{"compound": "trigonal Ca3GaZn2", "space_group": "P-3m1, trigonal", "system": "+1% biaxial (10-10) strain at constant perpendicular cell length", "method": "DFT-r2SCAN", "theoretical electronic band gap [eV]": 0.00}
{"compound": "IFCl2", "space_group": "P-1", "method": "HISS+SOC", "theoretical electronic band gap [eV]": 3.44}
{"compound": "monoclinic ordered K0.5Rb2.5CuBr2", "space_group": "C2/m, monoclinic", "method": "DFT-r2SCAN", "theoretical electronic band gap [eV]": 2.53}
{"compound": "tetragonal Ag5Li3", "space_group": "P4/mmm, tetragonal", "system": "pressure: 12 GPa", "method": "DFT-HSE06", "theoretical electronic band gap [eV]": 0.00}
{"compound": "tetragonal FeMn3Pt4", "space_group": "P4/mmm, tetragonal", "method": "DFT-HSE06", "remark": "not the ground state", "theoretical electronic band gap [eV]": 0.00}
{"compound": "Sr3CaS4", "space_group": "P4/mmm", "method": "mBEEF", "theoretical electronic band gap [eV]": 3.32}
{"compound": "monoclinic ordered YSc0.5Al0.5N2", "space_group": "C2/m, monoclinic", "method": "DFT (LDA)", "theoretical electronic band gap [eV]": 0.19}
{"compound": "tetragonal Pd3Y2Zn", "space_group": "P4/mmm, tetragonal", "system": "ε_biax = -2% in the (001) plane", "method": "DFT-PBEsol", "theoretical electronic band gap [eV]": 0.00}
{"compound": "monoclinic CuIn4O7", "space_group": "C2/m, monoclinic", "method": "PBEsol+DMFT", "theoretical electronic band gap [eV]": 0.00}
{"compound": "tetragonal Al4YZr2", "space_group": "I4/mmm, tetragonal", "method": "DFT (LDA)", "theoretical electronic band gap [eV]": 0.00}
{"compound": "MgCdSnPbS4", "space_group": "I-4", "method": "DFT-r2SCAN", "theoretical electronic band gap [eV]": 1.09}
{"compound": "Ca2AlBiO6", "space_group": "I4/m", "method": "DFT-PBEsol", "theoretical electronic band gap [eV]": 1.43}
{"compound": "cubic PtTi", "space_group": "P2_13, cubic", "system": "in the PtAl lattice", "method": "DFT-HSE06", "theoretical electronic band gap [eV]": 0.00}
{"compound": "PNS2Cl6", "space_group": "Immm", "method": "GW (G0W0 from HSE06)", "theoretical electronic band gap [eV]": 4.51}
{"compound": "orthorhombic Au3InSb2", "space_group": "Cmcm, orthorhombic", "system": "-1% uniaxial deformation along [100]", "method": "DFT-HSE06", "theoretical electronic band gap [eV]": 0.00}
{"compound": "tetragonal AgBr7Cs2", "space_group": "I4/mmm, tetragonal", "system": "in the Rb2AgBr7 lattice", "method": "DFT-r2SCAN", "theoretical electronic band gap [eV]": 0.64}
{"compound": "cubic Ba2LaO6Sb", "space_group": "Fm-3m, cubic", "method": "LC-ωPBE", "theoretical electronic band gap [eV]": 11.41}
{"compound": "triclinic As2In7N3Sb2", "space_group": "P1, triclinic", "method": "DFT-PBEsol", "theoretical electronic band gap [eV]": 0.00}
{"compound": "inverse perovskite GeOSr3", "space_group": "Pnma, orthorhombic", "system": "-1.2% uniaxial deformation along [010]", "method": "evGW0@r2SCAN", "remark": "doubtful: the k-mesh, or the interpolation on it, may be too coarse", "theoretical electronic band gap [eV]": 0.81}
{"compound": "triclinic CrF6Ge2", "space_group": "P-1, triclinic", "method": "PBEsol+DMFT", "theoretical electronic band gap [eV]": 3.10}
{"compound": "monoclinic ordered Pd2Al1.5Ga1.5", "space_group": "Pm, monoclinic", "system": "Pm ordering, 50% unlike pairs", "method": "DFT-PBEsol", "theoretical electronic band gap [eV]": 0.00}
{"compound": "trigonal Br2Cl4Hf3", "space_group": "P3m1, trigonal", "system": "ε_biax = -1.5% in the (0001) plane", "method": "HSE06+D3", "theoretical electronic band gap [eV]": 1.03}
{"compound": "monoclinic ordered ZrSe1.5Te0.5", "space_group": "C2/m, monoclinic", "system": "+0.5% uniaxial deformation along [010]", "method": "HSE06+D3", "theoretical electronic band gap [eV]": 0.47}
{"compound": "monoclinic C3GeSi7Sn", "space_group": "Cm, monoclinic", "system": "ε_biax = -4.5% in the (001) plane", "method": "MGGAC", "theoretical electronic band gap [eV]": 0.00}